Cu5Ge2 (R-3m), -3.6% biaxial strain in the (0001) plane | GGA-PBE | cell volume per atom 13.5 A^3/atom
BiSbSe2Te (R3m, rhombohedral), +1.5% biaxial strain in the (0001) plane | PET-OMat-S+D3(BJ) (machine-learned potential) | cell volume per atom 29.4 A^3/atom
CS2Sn2 (I4/mmm, tetragonal) | PBE+D3(BJ) | cell volume per atom 17.8 A^3/atom
Sc2GaAlO6 (R3), +3% biaxial strain in the (0001) plane | MACE-MPA-0 (machine-learned potential) | cell volume per atom 11.0 A^3/atom
Ga2Ta3 (P4/mbm, tetragonal), +2% biaxial strain in the (110) plane | PET-OMat-S (machine-learned potential) | cell volume per atom 17.2 A^3/atom
CuO3PbSr (Imm2, orthorhombic), at 2.5 GPa | GGA-PBEsol | cell volume per atom 14.2 A^3/atom
BaGa4SrTe8 (C2, monoclinic) | PET-OMat-S (machine-learned potential) | cell volume per atom 35.2 A^3/atom
FeMnNi (I4mm, tetragonal) | MEAM (force field) | cell volume per atom 11.8 A^3/atom
HfMoSe2Te2 (P2/m, monoclinic) | r²SCAN | cell volume per atom 26.3 A^3/atom
O8Si3Zr (P2/m, monoclinic) | r²SCAN | cell volume per atom 9.0 A^3/atom
Ge3O8Sn (Cmmm, orthorhombic) | GGA-PBEsol | cell volume per atom 10.1 A^3/atom
nickel(III) phosphate (P3_121, trigonal) | r²SCAN | cell volume per atom 12.8 A^3/atom